Calculated properties

ordered Mg0.5Zn2.5Al2N4 [C2, No. 5] / PET-OMAD-S+D3(BJ) (machine-learned potential) (remark: doubtful: the cell and its end members may not have kept one structure) / excess enthalpy over a mechanical mixture of C2/c Mg3Al2N4 and C2/c Zn3Al2N4: 9.459 meV atom⁻¹
ordered Cd0.75Hg0.25Te0.25S0.75 [Cm, No. 8] / SevenNet-l3i5 (machine-learned potential) / shear modulus (VRH average): 13.42 GPa / aggregate Young's modulus Y (VRH): 36.77 GPa / highest zone-center phonon frequency of the computed cell: 257.6 cm^-1 / excess enthalpy over a mechanical mixture of Cm Cd3HgTe4 and Cm Cd3HgS4: 30.80 meV atom⁻¹ / Hill-averaged Poisson ratio: 0.370 / longitudinal acoustic velocity (polycrystalline average): 3.437 km s⁻¹
La2InGa11 [Cm] / PET-OMat-S (machine-learned potential) / mean atomic volume: 21.4 Å³/atom
WC-type NbN(11-20) surface, d_slab = 4.4 Å / GGA-PBEsol / γ_surf: 3.25 J/m²
Al5Cu3Ni2(010) surface [Cm, No. 8], d_slab = 4.0 Å / PET-OMat-S (machine-learned potential) / γ_surf: 1.46 J/m²
β-BaZn2As2 [I4/mmm], (101) surface, 11.7 Å film / AM05 / γ_surf: 0.70 J/m²
VSe2 [P-3m1], sheet, 2 layers / PBE+D3(BJ) (remark: not the ground state) / net spin moment: 0.14 Bohr magnetons per atom
AlInNSb [R3m, No. 160], neutral indium-on-aluminum antisite, 28-atom host supercell, chemical potentials taken from the elemental phases / r2SCAN meta-GGA / E_form: 1.37 eV
ordered Sn0.5Ge0.5BiSbS4 [R3m, No. 160] / rVV10 / mass per unit volume: 5.205 g cm⁻³ / average nearest-neighbour interatomic distance: 2.773 Å / lattice parameter along the a axis: 4.027 Å / c-axis length: 75.61 Å / average bond length from Sn to its 6 closest atoms: 2.898 Å / average bond length from Ge to its 6 closest atoms: 2.779 Å
Ru3Pd(111) surface [Pm-3m, No. 221], d_slab = 17.5 Å / PW91 / average DOS within approximately ±0.2 eV of the Fermi level: 1.245 states/eV per atom
Pd2GdP2(100) surface [I4/mmm, No. 139], d_slab = 8.2 Å / GGA-PBE / max. atomic spin moment ms: 6.923 Bohr magnetons
Sn2CuCo(10-10) surface [P-3m1, No. 164], d_slab = 6.9 Å / r2SCAN meta-GGA (remark: doubtful: it includes the strain energy of another functional's geometry) / γ_surf: 1.15 J/m²